At the PBE level, orthorhombic Ba$_{2}$SrTi$_{3}$O$_{9}$ (space group Cmmm) (+1.2% strain applied along the [100] axis) shows a mean atomic volume of 12.8 Å^3/atom. At the MACE-MPA-0 (machine-learned potential) level, 1H-CaAlSi ((0001) in-plane biaxial strain of +1.5%) (remark: without LO-TO splitting) shows a highest Γ-point phonon frequency of 400 cm-1.